Computed values

* NbAl3 (I4/mmm), D0₂₂ type, tensile loading along [100] superimposed on 4 GPa hydrostatic pressure held fixed, remaining stresses relaxed, stress and strain referred to the pressurized reference state: r²SCAN (remark: past the first instability in r2SCAN) min. phonon freq. (15% tensile strain, small-supercell q-points, excl. Γ acoustic modes, imaginary if < 0) -1.50 THz